Within DFT (r2SCAN), ordered Zn0.5Hg0.5In4Sb4Se [#8] is found to have a calculated energy gap of 0.0 eV.